Calculated properties

1. KNaTeBr6 [P312, No. 149], [11-20] axis strained uniaxially by +0.5%: r2SCAN volume 36.6 A^3/atom
2. Li2HgSiS3Se [Cm, No. 8]: r2SCAN a 7.907 Å, length of lattice vector b 7.826 Å, lattice parameter c 6.767 Å, density ρ 4.050 g cm⁻³, average distance from each atom to its closest neighbor 2.276 Å, interaxial angle β in the conventional cell 125.1 °